(101) surface of α-cristobalite SiO2 with a single-silanol density of 4.9 nm⁻², Cl atom (bonded to Al) of intact adsorbed AlCl3, adsorption density 0.61 nm⁻²; r²SCAN ΔSCF on r²SCAN+rVV10 geometries (remark: not checked against measurements); Cl 2p3/2 core-level shift with respect to Al-bound Cl in gaseous AlCl3 -1.68 eV; initial-state contribution to the Cl 2p3/2 core-level shift relative to Cl bonded to Al in gas-phase AlCl3 -1.12 eV; Cl 2p3/2 final-state shift (screening part only) vs. Al-bonded Cl in AlCl3(g) -0.56 eV
the gas-phase reaction MoOF4 + cyclo[NHSiH2NHSiH2] → MoO(NHSiH2NHSiH2F)F3, second reactant: a molecular model of a silazane ring of two Si; surface modeled: silicon nitride; transition-state theory with Eckart tunneling on ωB97M-V//ωB97X-D3(BJ) (remark: not checked against measurements; a structure keeps a stray imaginary mode; overstated, as the saddle lies below the reactants); log10 of the per-collision reaction probability at 100 °C in the high-pressure limit -0.5; log10 of the per-collision reaction probability at 200 °C in the high-pressure limit -1.5; log10 of the per-collision reaction probability at 300 °C in the high-pressure limit -2.2; log10 of the per-collision reaction probability at 400 °C in the high-pressure limit -2.7
free-standing (011) slab of polar orthorhombic (Pca21) ZrO2 with 8 cation layers, polarization axis c, -3% applied biaxial strain, 1 OH⁻ bound to the positively poled surface and as many H⁺ to the negatively poled one per 36 Å² cell; HSE06 on r²SCAN+rVV10 geometries (remark: not checked against measurements; it may have no barrier to the lower form; sensitive to the arrangement of H; only metastable; the k-mesh can miss a band edge); IE (positive polar face) 7.51 eV; ionization energy (IE) at the face with negative polarization charge 6.27 eV; P+ surface electron affinity 2.92 eV; electron affinity (EA) on the face with negative polarisation charge 1.67 eV; calculated electronic band gap (counting any surface states) 4.59 eV
β-Si3N4, Fe interstitial, M_tot = 3 μ_B at q = -1, M_tot = 2 μ_B at q = -2, metastable state at q = -1; DD-r²SCAN (remark: a lower electronic state was found; such values missed their lab check); vertical emission energy for radiative electron capture at charge state -1 0.64 eV; vertical photoionisation energy for electron release from charge state -2 3.16 eV; vertical emission energy for radiative hole capture at charge state -2 3.79 eV; vertical photoionization energy for hole emission from charge state -1 6.31 eV
the reaction CH3NCHC* → CH2NCHC* + H* on Co/Si-terminated CoSi(100); harmonic transition-state theory on r²SCAN+rVV10//rev-vdW-DF2 (remark: the same calculation in rev-vdW-DF2 missed its lab check on barriers; the slab's lower magnetic state isn't used); lg(k_fwd/s⁻¹) at 200 °C -0.9; lg(k_fwd/s⁻¹) at 300 °C 1.5; lg(k_fwd/s⁻¹) at 400 °C 3.2; common logarithm of the rate constant of the back reaction in s⁻¹ per site, at 300 °C and unit coverages 8.9
the gas-phase reaction Al(C2H5)2(EtCp) → Al(cyclo[C(CH2)CHCHCHCH])(C2H5)2 + CH3; a collision-limit estimate on ωB97M(2)//PBE0-D3(BJ) with Lindemann falloff (remark: not checked against measurements); log10 of an upper bound on the rate constant in s⁻¹ at 300 °C, in 100 Pa of N2 -10.5
zinc-blende InAs (space group F-43m, No. 216), Mo interstitial; r²SCAN+rVV10; distance between Mo and its nearest neighbor As in the +3 charge state 2.54 angstrom; distance between Mo and its nearest neighbor As in the +2 charge state 2.60 angstrom; distance between Mo and its nearest neighbor As in the +1 charge state 2.68 angstrom
the second intermediate in the aqueous cleavage of the Si-N bond of Si(NH2)2F-NHSiH3 (a cluster model of silicon nitride) by water (helped by H3PO4), 3 further explicit waters, etchant at 1 mol/L, associative path; at this point: adduct; B3LYP-D4/C-PCM; distance between the central Si and the leaving N 1.710 angstrom; interatomic distance between Si and O in the new bond 1.658 angstrom; angle between the newly formed bond and the leaving-group bond 123 °
missing oxygen atom in amorphous In-Zn oxide with an In-to-Zn atomic ratio of 1:3, 153-atom model no. 1; HSE06 + transition-state theory with r²SCAN prefactors (remark: a learned potential made the glass; not checked against measurements); log10 D_eff [cm²/s] (T = 100 °C, EF = CBM, trapping at q = 0) -13.2; log10 D_eff [cm²/s] (T = 200 °C, EF = CBM, trapping at q = 0) -10.7; log10 D_eff [cm²/s] (T = 300 °C, EF = CBM, trapping at q = 0) -9.1; log10 D_eff [cm²/s] (T = 400 °C, EF = CBM, trapping at q = 0) -8.1
oxygen vacancy (V_O) close to the interface between amorphous HfO2 and amorphous In3GaZn2O8, d = 0.1 Å from interface 2 into a-HfO2, first shell 2 Hf / 1 Zn; TASK (remark: one site in one model; shallow levels aren't counted; a nearby site is lower; a lower state of another sort isn't counted; a lower structure may be missing); only stable charge state within the gap of amorphous In3GaZn2O8 2 e
α-Al2O3 (space group R-3c), Ru on Al's site, charge -1, no free-carrier scattering, 1e20 defects/cm³; HSE06 (partly with r²SCAN force constants) + T-matrix and Boltzmann transport (remark: the same calculation in r2SCAN missed its lab check on dopants that give free carriers; the defect's scattering is probably a little low); average inverse phonon lifetime due to defects at 2 THz 1.1 ns⁻¹; average inverse phonon lifetime due to defects at 3 THz 6.6 ns⁻¹; average inverse phonon lifetime due to defects at 4 THz 29 ns⁻¹; average inverse phonon lifetime due to defects at 6 THz 190 ns⁻¹; average inverse phonon lifetime due to defects at 8 THz 140 ns⁻¹; average inverse phonon lifetime due to defects at 12 THz 130 ns⁻¹
H/Si(100)-(2×1) (1 ML, one H per dimer atom), surface Si atom (bonded to H and 2 Si, and to C of the adsorbate; 0.1 Å above the adsorbate-free surface's top heavy atom; one of 2 alike) beside reacted 3-hexyne (inserted into a surface Si-Si bond), adsorption density 0.85 nm⁻²; r²SCAN ΔSCF on r²SCAN+rVV10 geometries (remark: other products may be lower); Si 2p3/2 core ionization energy (relative to the vacuum level of the surface with no adsorbate, calibrated using one experimental peak) 104.23 eV; XPS chemical shift of Si 2p3/2 from the substrate component 0.38 eV; Si 2p3/2 initial-state shift vs. the substrate line -0.08 eV; core-hole screening contribution to the Si 2p3/2 BE shift relative to the substrate signal 0.46 eV
neutral Al atom interacting with a neutral Ti atom in vacuum, lowest electronic state found, head-on collision, vs. center-of-mass energy; scalar-relativistic MP2 (remark: not checked against measurements; less sure, as one determinant describes the pair poorly); r_min at 30 eV 1.190 angstrom
monoclinic Ga2O3, Ti substitutional on Ga, octahedral Ga position, defect charge +1, N_defect = 1 x 10^20 cm^-3, carrier scattering of phonons omitted; r²SCAN + T-matrix and Boltzmann transport (remark: this method missed its lab check on dopants that give free carriers; the defect's scattering is probably a little low; the change in the bonds probably reaches beyond the atoms calculated); mean phonon scattering rate at 1.5 THz due solely to defect-induced IFC changes 0.31 ns⁻¹; mean phonon scattering rate at 2 THz due solely to defect-induced IFC changes 1.4 ns⁻¹; mean phonon scattering rate at 3 THz due solely to defect-induced IFC changes 10 ns⁻¹; mean phonon scattering rate at 4 THz due solely to defect-induced IFC changes 39 ns⁻¹; mean phonon scattering rate at 6 THz due solely to defect-induced IFC changes 26 ns⁻¹
Zn_Sn point defect in suspended monolayer 1T-SnS2; rev-vdW-DF2 (remark: a further charge may be stable); stable defect charge q (EF = midgap) 0.00 e
amorphous phase of InGaZnO4 (270 K/ps quench), O atom (bonded to 1 In, 1 Ga and 1 Zn; 3.00 Å from the defect) at an O vacancy holding one H (charge +1; as H on metal; the missing O was bonded to 2 In and 1 Ga; nearest metals Ga at 1.5 Å, In at 2.2 Å, In at 2.7 Å, Ga at 3.5 Å and Ga at 3.6 Å); DFT (r2SCAN) (remark: not checked against measurements; a learned potential made the glass; without the cell's charged background, about 0.2 eV higher per unit of positive charge; with the core hole its sign may differ); initial-state O 1s core-level shift (CLS) from the mean O binding energy in the defect-free film 0.56 eV; defect-induced initial-state shift in the O 1s binding energy of the same atom 0.37 eV
In-site-doped InP (F-43m) with 3.1×10²⁰ Be atoms per cm³ (1.56% of that sublattice), periodically arranged neutral impurities, cell dimensions from r2SCAN+rVV10 for the undoped crystal, no spin-orbit interaction; TASK on r²SCAN geometries (remark: the same calculation in HSE06 missed its lab check); calculated ΔEg (undoped host, same hole density, jellium background) 0.007 eV; blue shift of the absorption edge of the undoped host at the same hole concentration in jellium 0.220 eV; hole optical mass in the jellium-doped pure host at equal carrier density 0.488 m_e; unscreened Drude plasma frequency of the pure host with equivalent jellium-compensated hole doping 0.931 eV
isolated Mo adatom on W(110) with 25% Ru in the top layer; RPBE (remark: the same calculation in r2SCAN+rVV10 missed its lab check on metal adatoms; the added element's arrangement is assumed); E_ads (vs. isolated atom, negative = bound) -4.924 eV
Mo(110) slab with a p(2×1) array of O adatoms in threefold-coordinated hollows (½ monolayer), surface Mo atom (bonded to O and 10 Mo, and to N of the adsorbate; 1.0 Å below the adsorbate-free surface's top heavy atom) beside intact adsorbed 1,2,4-triazole, adsorption density 0.89 nm⁻²; PBEsol ΔSCF on r²SCAN+rVV10 geometries (remark: its lab check passed, but had no case like this); BE(Mo 3d5/2) relative to the Fermi edge with single-line experimental calibration 228.16 eV; XPS chemical shift of Mo 3d5/2 from the substrate component 0.26 eV
gas-phase ion-pair formation e⁻ + Ga(OMe)2 → Ga(OMe)⁺ + OCH3⁻ + e⁻; PBE0-D3(BJ)//ωB97X-D3(BJ) (remark: not checked against measurements); thermochemical threshold Eth(0 K) 8.91 eV
neutral Cr atom interacting with a neutral Co atom in vacuum, lowest state found, referenced to the free atoms; scalar-relativistic MP2 (remark: not checked against measurements; less sure, as one determinant describes the pair poorly; far from CCSD(T), as second order isn't enough); interaction energy ΔE_int at 1.5 Å -3.869 eV; interaction energy ΔE_int at 1.6 Å -2.891 eV
dissociative electron capture by gaseous BBr3(CO) to form the BBr3⁻ anion and neutral CO; ωB97M-V//ωB97X-D3(BJ) (remark: not checked against measurements); thermochemical threshold Eth(0 K) -0.79 eV
gas-phase reaction Pt(MeCp)Me3 + HF → PtMe3F + MeCpH; PBE0-D3(BJ) (remark: not checked against measurements); heat of reaction at 298 K (ΔH, negative if exothermic) 128.8 kJ/mol; ΔS_rxn at 298 K and 1 bar 53 J/(mol K)
the reaction Ru(CH3NC(CH3)NCH2)* → Ru* + CH3NC(CH3)NCH2* on Al-terminated RuAl(100); optB88-vdW//rev-vdW-DF2 (remark: this method puts whole depositions too far uphill); surface reaction energy ΔE, each adsorbate in its own cell 0.00 eV